First-principles data

Compound & Space group & Theory & Remark & Result \\
\hline
La$_2$YO$_2$ & I4/mmm, #139 & HSE06 & without LO-TO splitting & highest Γ-point phonon frequency 435 cm⁻¹ \\
2H-MoSSe & - & rev-vdW-DF2 & - & V/N 18.7 Å^3/atom \\